First-principles data

1. Ca3TaN3 (Cmcm), (001) surface, 12.7 Å film: DFT (PBEsol) surface energy γ 0.83 J/m^2
2. V2AlC(11-20) surface (R3m, #160), slab thickness = 8.6 Å: PET-MAD-S 1.6 (machine-learned potential) surface energy γ 2.89 J/m^2